DFT results

PBE predicts that Zr₆Co₆Ni₁₇ (Fm3̄m) has an E_f of -0.31 eV/atom.

PET-OMat-S (machine-learned potential) predicts that Cu₆ZnBi (Pmm2) (remark: doubtful: it relaxed to a cell whose proportions differ from the given one's by over 8%) has an E_f of 0.10 eV/atom.

WC predicts that SbTe₂I (Pmma) has an E_f of -0.18 eV/atom.

PET-OMat-S+D3(BJ) (machine-learned potential) predicts that Ga₂TeSe (R3m) has an E_f of -0.41 eV/atom.

PET-OMat-S (machine-learned potential) gives CoFe (C2/m) an E_f of -0.03 eV/atom.

LDA predicts that CaMgO₄ (P2₁/c) (remark: doubtful: it includes the strain energy of another functional's geometry) has an E_f of -2.22 eV/atom.

PBE gives Ga₂NP (P3m1) (12% unlike-species pairs, P3m1 ordering) an E_f of -0.21 eV/atom.

Measurements on SnO (P4/nmm) find a formation enthalpy of -280.7 kJ/mol (298 K). r2SCAN+rVV10 gives SnO (Pmn2₁) an E_f of -1.36 eV/atom.

PBE predicts that Y₂Sc₃N₅ (C2/m) has an E_f of -1.79 eV/atom.

PBE predicts that BiScO3 (P3m1) (remark: doubtful: it includes the strain energy of another functional's geometry) has an E_f of -2.22 eV/atom.

SCAN predicts that L21 CrFe₂Al (remark: doubtful: it includes the strain energy of another functional's geometry) has an E_f of -0.13 eV/atom.

PBE+D3(BJ) gives HfPtSe₄ (P2/m) an E_f of -0.76 eV/atom.

PBE+U gives Rb₂Mn₆O₁₃ (C2/m) an E_f of -1.77 eV/atom.

MACE-MPA-0 (machine-learned potential) predicts that InGaAl₂Se₆ (Pm) has an E_f of -0.68 eV/atom.

PBE+U predicts that double perovskite Gd₂CoMnO₆ has an E_f of -2.82 eV/atom.

PBEsol gives Ga₅AlN₆ (P3m1) an E_f of -0.75 eV/atom.

PBEsol gives Ge₅Sn₃ (Pm) an E_f of 0.05 eV/atom.

r2SCAN gives ScSbO₄ (I4̄) an E_f of -2.19 eV/atom.

PBE predicts that NbHf3O8 (P2/m) has an E_f of -3.26 eV/atom.

PBEsol predicts that MgCdZn₄O₆ (P3m1) has an E_f of -1.59 eV/atom.

When ScN (Fm-3m) is measured, the formation enthalpy is -68 kcal/mol (298 K). PBEsol predicts that ScN (P63/mmc) (started as P63/mmc) has an E_f of -1.85 eV/atom.

SevenNet-l3i5 (machine-learned potential) predicts that SrCu₃Ru₄O₁₂ (Im3̄) has an E_f of -1.05 eV/atom.

r2SCAN+rVV10 gives In8Se5S3 (Cm) (remark: doubtful: it includes the strain energy of another functional's geometry) an E_f of -0.68 eV/atom.

PBEsol gives SiZr₂SnO₈ (Amm2) an E_f of -2.70 eV/atom.

LAK predicts that MoCo₃GeSi₃ (R3) (remark: doubtful: it includes the strain energy of another functional's geometry) has an E_f of -0.03 eV/atom.

PBE+D3(BJ) predicts that CuAl₃ (Pm3̄m) has an E_f of -0.03 eV/atom.

PBEsol gives Sb2S2Te (I4/mmm) an E_f of -0.06 eV/atom.

PBE+U gives NaLiCrF₅ (P1̄) an E_f of -3.13 eV/atom.

PBEsol gives TiNbO₄ (I4̄m2) an E_f of -2.88 eV/atom.

optB88-vdW gives InAlN₂ (P3m1) an E_f of -0.77 eV/atom.

LDA gives TiSi₂C₃ (P3m1) an E_f of -0.14 eV/atom.

revPBE predicts that layered perovskite LiLaNb₂O₇ (I4̄m2) (remark: doubtful: it includes the strain energy of another functional's geometry) has an E_f of -2.80 eV/atom.